rock-salt baria by DFT-LDA => cell volume per atom 20.3 Å3/atom
C2F4 (P21/c) by rVV10 (remark: doubtful: two programs disagree under rVV10) => cell volume per atom 12.3 Å3/atom